First-principles data

HfTi7Zn4N4 (C2/m), close pair by DFT-r2SCAN → shortest distance between the two Hf atoms 3.131 Å
Pt12HfIn7 (P3m1), middle pair by DFT-r2SCAN → shortest distance between the two Hf atoms 4.173 Å